{"compound": "NiAl2", "space_group": "P-3m1", "system": "-0.8% uniaxial strain along [0001]", "method": "PET-MAD-S 1.6 (machine-learned potential)", "energy relative to the unstrained cell [meV/atom]": 0.717, "uniaxial stress, positive in tension [GPa]": -2.180}
{"compound": "Rb2PdC2", "space_group": "P-3m1", "system": "+0.75% biaxial strain in the (0001) plane", "method": "PET-MAD-S 1.6+D3(BJ) (machine-learned potential)", "energy relative to the unstrained cell [meV/atom]": 0.558, "mean in-plane stress, positive in tension [GPa]": 0.453}
{"compound": "LiNbO3-type MnTiO₃", "system": "-0.75% (0001) biaxial strain", "method": "MACE-MPA-0 (machine-learned potential)", "energy relative to the unstrained cell [meV/atom]": 1.342, "mean in-plane stress, positive in tension [GPa]": -2.497}
{"compound": "B2 NiAl", "space_group": "Pm-3m", "system": "+3.6% uniaxial strain along [001]", "method": "PBEsol", "remark": "doubtful", "energy relative to the unstrained cell [meV/atom]": 5.784}
{"compound": "In₂GaAs₃", "space_group": "Imm2, #44", "system": "shear strain of +6.75% between the [001] and [100] directions", "method": "PET-OMat-S (machine-learned potential)", "energy relative to the unstrained cell [meV/atom]": 14.55, "shear stress [GPa]": 2.510}
{"compound": "Rh₅Ga₂As", "space_group": "Pbam, #55", "system": "+1% (100) biaxial strain", "method": "MACE-MPA-0 (machine-learned potential)", "energy relative to the unstrained cell [meV/atom]": 2.256, "mean in-plane stress, positive in tension [GPa]": 2.486}
{"compound": "CrSi", "space_group": "P2₁3, #198", "system": "+2% (001) biaxial strain", "method": "PET-OMAD-S (machine-learned potential)", "energy relative to the unstrained cell [meV/atom]": 9.656, "mean in-plane stress, positive in tension [GPa]": 6.417}
{"compound": "NbNO", "space_group": "I4₁md, #109", "system": "+3% (001) biaxial strain", "method": "PET-MAD-S 1.6 (machine-learned potential)", "energy relative to the unstrained cell [meV/atom]": 23.63, "mean in-plane stress, positive in tension [GPa]": 10.07}
{"compound": "bcc Fe", "space_group": "Im-3m", "system": "-2% biaxial strain in the (001) plane", "method": "PBE", "remark": "doubtful", "energy relative to the unstrained cell [meV/atom]": 7.496}
{"compound": "Ga3AlN4", "space_group": "P-43m", "system": "+3% biaxial strain in the (110) plane, other dimensions held", "method": "PET-OMat-S (machine-learned potential)", "energy relative to the unstrained cell [meV/atom]": 26.23, "mean in-plane stress, positive in tension [GPa]": 11.41}
{"compound": "CGeSi₄", "space_group": "Imm2, #44", "system": "uniaxial [100] strain of +3%", "method": "SevenNet-l3i5 (machine-learned potential)", "remark": "doubtful: it relaxed to a cell whose proportions differ from the given one's by over 8%", "energy relative to the unstrained cell [meV/atom]": 5.458, "uniaxial stress, positive in tension [GPa]": 3.398}
{"compound": "HfTi3O8", "space_group": "C222", "system": "+1.5% uniaxial strain along [100]", "method": "SevenNet-l3i5 (machine-learned potential)", "energy relative to the unstrained cell [meV/atom]": 1.189, "uniaxial stress, positive in tension [GPa]": 2.079}
{"compound": "InGaAlN3", "space_group": "P3m1", "system": "-1.5% biaxial strain in the (0001) plane", "method": "PBE", "energy relative to the unstrained cell [meV/atom]": 6.416, "mean in-plane stress, positive in tension [GPa]": -5.349}
{"compound": "alpha-quartz GeO2", "space_group": "P3121", "system": "-0.75% uniaxial strain along [11-20]", "method": "rigid-ion Morse (force field)", "energy relative to the unstrained cell [meV/atom]": 0.117, "uniaxial stress, positive in tension [GPa]": -0.305}
{"compound": "RhTe₂", "space_group": "Pnnm, #58", "system": "uniaxial [010] strain of +0.5%", "method": "PBE", "energy relative to the unstrained cell [meV/atom]": 0.210, "uniaxial stress, positive in tension [GPa]": 0.559}
{"compound": "ordered Mg₀.₅Zn₀.₅O", "space_group": "P4̄m2, #115", "system": "-1.2% (100) biaxial strain", "method": "PET-MAD-S 1.6+D3(BJ) (machine-learned potential)", "energy relative to the unstrained cell [meV/atom]": 2.428, "mean in-plane stress, positive in tension [GPa]": -2.703}
{"compound": "AgCuAs₂S₂", "space_group": "Pmn2₁, #31", "system": "+1% (001) biaxial strain", "method": "MACE-MPA-0 (machine-learned potential)", "energy relative to the unstrained cell [meV/atom]": 0.617, "mean in-plane stress, positive in tension [GPa]": 0.446}
{"compound": "ordered AlP₀.₅As₀.₅", "space_group": "Cm, #8", "system": "+1% axial strain along [100] at fixed cross-section", "method": "GFN1-xTB (tight binding)", "energy relative to the unstrained cell [meV/atom]": 0.830, "uniaxial stress, positive in tension [GPa]": 1.232}
{"compound": "MgCd3Zn3Se7", "space_group": "R3m", "system": "+4.5% biaxial strain in the (0001) plane", "method": "PET-OMat-S (machine-learned potential)", "energy relative to the unstrained cell [meV/atom]": 27.83, "mean in-plane stress, positive in tension [GPa]": 3.474}
{"compound": "wurtzite CdSe", "system": "+0.8% (0001) biaxial strain", "method": "PW91", "energy relative to the unstrained cell [meV/atom]": 0.905, "mean in-plane stress, positive in tension [GPa]": 0.603}
{"compound": "W4SSe7", "space_group": "Cm", "system": "+3% uniaxial strain along [100]", "method": "GFN1-xTB (tight binding)", "energy relative to the unstrained cell [meV/atom]": 2.904, "uniaxial stress, positive in tension [GPa]": 1.466}
{"compound": "HgCd₂S₂Se", "space_group": "P3m1, #156", "system": "-1.6% (0001) biaxial strain", "method": "PET-OMat-S (machine-learned potential)", "energy relative to the unstrained cell [meV/atom]": 3.916, "mean in-plane stress, positive in tension [GPa]": -1.423}
{"compound": "wurtzite GaAs", "space_group": "P63mc", "system": "+3% biaxial strain in the (0001) plane", "method": "PBEsol+D3", "energy relative to the unstrained cell [meV/atom]": 20.29, "mean in-plane stress, positive in tension [GPa]": 4.555}
{"compound": "ordered AlAs₀.₅Sb₀.₅", "space_group": "Cm, #8", "system": "-1.6% (100) biaxial strain", "method": "PET-OMat-S (machine-learned potential)", "energy relative to the unstrained cell [meV/atom]": 5.841, "mean in-plane stress, positive in tension [GPa]": -2.177}